DFT results

Q: What does r²SCAN give for Ba2CuSbO6 (I4/mmm)?
A: The Sb 5p electron count per atom (filled states) is 1.1, the Sb 5p-band center vs. EF (occupied states) is -4.92 eV, the O 2p electron count per atom (filled states) is 5.2 and the O 2p-band center vs. EF (occupied states) is -2.29 eV.

Q: What does r²SCAN give for ScIn2F5 (C2/c, No. 15)?
A: The Sc 3d electron count per atom (filled states) is 1.0, the mean energy of the filled scandium 3d states measured from the valence band edge is -5.75 eV, the In 5s electron count per atom (filled states) is 1.7, the mean energy of the filled indium 5s states measured from the valence band edge is -2.10 eV, the In 5p electron count per atom (filled states) is 0.6 and the mean energy of the filled indium 5p states measured from the valence band edge is -3.84 eV.

Q: What does r²SCAN give for Ti2Co3In (P4/mmm)?
A: The Ti 3d electron count per atom (filled states) is 2.9, the Ti 3d-band center vs. EF (occupied states) is -2.33 eV, the Co 3d electron count per atom (filled states) is 7.8, the Co 3d-band center vs. EF (occupied states) is -2.37 eV, the In 5s electron count per atom (filled states) is 1.1 and the In 5s-band center vs. EF (occupied states) is -6.59 eV.

Task: estimate the r²SCAN+rVV10 result for C7H5N3O6 (P-1, No. 2).
Answer: N 2p electron count per atom (filled states) 1.9 and mean energy of the filled nitrogen 2p states measured from the valence band edge -7.32 eV